crystal & method & energy relative to the starting structure [eV] \\
\hline
Si: silicon with 1 As and 1 Sb added, and 3 Si removed, in charge state −1, structure 672dc7 & PBEsol & -0.83 \\